Simulation summary

amorphous InGaZnO$_4$, Ga atom (bonded to 4 O; to 5 O without the defect; 2.29 Å from the defect) at an O vacancy (charge +2; the missing O was bonded to 2 In and 2 Ga; nearest metals In at 2.2 Å, Ga at 2.3 Å, Ga at 2.4 Å, In at 2.7 Å and Ga at 3.3 Å)
functional: DFT-r2SCAN
remark: not checked against measurements; a learned potential made the glass; without the cell's charged background, about 0.2 eV higher per unit of positive charge; with the core hole its sign may differ
Ga 1s binding energy shift without final-state effects, relative to the Ga average in the defect-free film: 0.34 eV
initial-state gallium 1s core-electron binding energy minus that of the same atom without the defect: 0.27 eV

a-In-Ga-O (cation ratio In:Ga = 1:1), Ga atom (bonded to 4 O; to 5 O without the defect; 2.22 Å from the defect) at an O vacancy (charge +2; the missing O was bonded to 1 In and 2 Ga; nearest metals Ga at 2.2 Å, Ga at 2.3 Å, In at 2.5 Å, Ga at 2.8 Å and Ga at 3.6 Å)
functional: DFT-r2SCAN
remark: not checked against measurements; a learned potential made the glass; without the cell's charged background, about 0.2 eV higher per unit of positive charge; with the core hole its sign may differ
Ga 1s binding energy shift without final-state effects, relative to the Ga average in the defect-free film: 0.71 eV
initial-state gallium 1s core-electron binding energy minus that of the same atom without the defect: 0.60 eV

a-In-Ga-O (cation ratio In:Ga = 2:1), Ga atom (bonded to 5 O; 3.07 Å from the defect) at an O vacancy with one H 2.8 Å away (charge -1; as H on metal; the missing O was bonded to 2 In and 2 Ga; the metals nearest to the vacant site are In at 1.8 Å, Ga at 1.9 Å, In at 2.2 Å, Ga at 2.5 Å and Ga at 3.6 Å)
functional: DFT-r2SCAN
remark: not checked against measurements; a learned potential made the glass; metals trap two of the electrons, and in HSE06 such forms are almost never as stable as charge +1; includes a lasting rearrangement of the glass; without the cell's charged background, about 0.2 eV higher per unit of positive charge; with the core hole its sign may differ
Ga 1s binding energy shift without final-state effects, relative to the Ga average in the defect-free film: -0.32 eV
initial-state gallium 1s core-electron binding energy minus that of the same atom without the defect: 0.11 eV

a-Ga-Zn-O (cation ratio Ga:Zn = 5:1), Ga atom (bonded to 4 O; 2.43 Å from the defect) at interstitial H (charge -1; as a hydroxyl; nearest metals Ga at 2.4 Å, Ga at 2.5 Å, Ga at 2.8 Å, Ga at 3.0 Å and Ga at 3.2 Å)
functional: DFT-r2SCAN
remark: not checked against measurements; a learned potential made the glass; metals trap two of the electrons; includes a lasting rearrangement of the glass; without the cell's charged background, about 0.2 eV higher per unit of positive charge; with the core hole its sign may differ
Ga 1s binding energy shift without final-state effects, relative to the Ga average in the defect-free film: -0.12 eV
initial-state gallium 1s core-electron binding energy minus that of the same atom without the defect: -0.64 eV

a-Ga-Zn-O (cation ratio Ga:Zn = 2:1), Ga atom (bonded to 4 O; 3.40 Å from the defect) at interstitial H (charge -1; as H on metal; nearest metals Ga at 1.6 Å, Zn at 1.8 Å, Zn at 3.0 Å, Ga at 3.4 Å and Ga at 3.4 Å)
functional: DFT-r2SCAN
remark: not checked against measurements; a learned potential made the glass; usually not the lowest form at this charge; without the cell's charged background, about 0.2 eV higher per unit of positive charge; with the core hole its sign may differ
Ga 1s binding energy shift without final-state effects, relative to the Ga average in the defect-free film: -0.44 eV
initial-state gallium 1s core-electron binding energy minus that of the same atom without the defect: -0.18 eV

amorphous Ga2O3, Ga atom (bonded to 4 O; 3.37 Å from the defect) at an O vacancy holding two H (charge +2; as one H on metal and a hydroxyl; the missing O was bonded to 3 Ga; nearest metals Ga at 1.7 Å, Ga at 2.1 Å, Ga at 2.9 Å, Ga at 3.3 Å and Ga at 3.4 Å)
functional: DFT-r2SCAN
remark: not checked against measurements; a learned potential made the glass; without the cell's charged background, about 0.2 eV higher per unit of positive charge; with the core hole its sign may differ
Ga 1s binding energy shift without final-state effects, relative to the Ga average in the defect-free film: 0.63 eV
initial-state gallium 1s core-electron binding energy minus that of the same atom without the defect: 0.15 eV

amorphous oxide with a metal composition of In:Ga:Zn = 1:2:1, Ga atom (bonded to 4 O; 3.65 Å from the defect) at an O vacancy (charge +2; the missing O was bonded to 1 In, 1 Ga and 1 Zn; nearest metals Zn at 2.5 Å, In at 2.8 Å, Ga at 2.9 Å, Ga at 3.2 Å and Zn at 3.3 Å)
functional: DFT-r2SCAN
remark: not checked against measurements; a learned potential made the glass; without the cell's charged background, about 0.2 eV higher per unit of positive charge; with the core hole its sign may differ
Ga 1s binding energy shift without final-state effects, relative to the Ga average in the defect-free film: 0.16 eV
initial-state gallium 1s core-electron binding energy minus that of the same atom without the defect: 0.40 eV

amorphous oxide with a metal composition of In:Ga:Zn = 3:2:1, Ga atom (bonded to 4 O; 3.80 Å from the defect) at an O vacancy (charge 0; the missing O was bonded to 3 In; nearest metals In at 1.7 Å, In at 2.0 Å, In at 2.3 Å, Ga at 3.0 Å and Ga at 3.5 Å)
functional: DFT-r2SCAN
remark: not checked against measurements; a learned potential made the glass; with the core hole its sign may differ
Ga 1s binding energy shift without final-state effects, relative to the Ga average in the defect-free film: -0.23 eV
initial-state gallium 1s core-electron binding energy minus that of the same atom without the defect: -0.05 eV

amorphous oxide with a metal composition of In:Ga:Zn = 4:1:1, Ga atom (bonded to 4 O; 3.94 Å from the defect) at an O vacancy (charge 0; the missing O was bonded to 4 In; nearest metals In at 1.6 Å, In at 1.9 Å, In at 2.0 Å, In at 2.7 Å and In at 3.6 Å)
functional: DFT-r2SCAN
remark: not checked against measurements; a learned potential made the glass; with the core hole its sign may differ
Ga 1s binding energy shift without final-state effects, relative to the Ga average in the defect-free film: 0.17 eV
initial-state gallium 1s core-electron binding energy minus that of the same atom without the defect: 0.10 eV

amorphous oxide with a metal composition of In:Ga:Zn = 2:3:1, Ga atom (bonded to 4 O and 1 H; to 5 O without the defect; 1.85 Å from the defect) at an O vacancy holding two H (charge 0; as two H on metals; the missing O was bonded to 1 In and 2 Ga; nearest metals In at 1.9 Å, Ga at 2.0 Å, Ga at 2.5 Å, Ga at 3.2 Å and Ga at 3.6 Å)
functional: DFT-r2SCAN
remark: not checked against measurements; a learned potential made the glass; includes a lasting rearrangement of the glass; with the core hole its sign may differ
Ga 1s binding energy shift without final-state effects, relative to the Ga average in the defect-free film: 0.24 eV
initial-state gallium 1s core-electron binding energy minus that of the same atom without the defect: -0.02 eV

amorphous oxide with a metal composition of In:Ga:Zn = 3:1:1, Ga atom (bonded to 5 O; 3.47 Å from the defect) at interstitial H (charge -1; as a hydroxyl; nearest metals Zn at 2.3 Å, In at 2.4 Å, In at 2.5 Å, In at 3.0 Å and In at 3.2 Å)
functional: DFT-r2SCAN
remark: not checked against measurements; a learned potential made the glass; it may ionize in a larger cell; metals trap two of the electrons, and in HSE06 such forms are almost never as stable as charge +1; without the cell's charged background, about 0.2 eV higher per unit of positive charge; with the core hole its sign may differ
Ga 1s binding energy shift without final-state effects, relative to the Ga average in the defect-free film: -0.24 eV
initial-state gallium 1s core-electron binding energy minus that of the same atom without the defect: 0.12 eV

a-In-Ga-O (cation ratio In:Ga = 1:5), Ga atom (bonded to 4 O; 3.49 Å from the defect) at an O vacancy with one H 4.1 Å away (charge +1; as H on metal; the missing O was bonded to 3 Ga; the metals nearest to the vacant site are Ga at 2.2 Å, Ga at 2.6 Å, Ga at 2.9 Å, Ga at 3.1 Å and Ga at 3.1 Å)
functional: DFT-r2SCAN
remark: not checked against measurements; a learned potential made the glass; without the cell's charged background, about 0.2 eV higher per unit of positive charge; with the core hole its sign may differ
Ga 1s binding energy shift without final-state effects, relative to the Ga average in the defect-free film: -0.17 eV
initial-state gallium 1s core-electron binding energy minus that of the same atom without the defect: -0.14 eV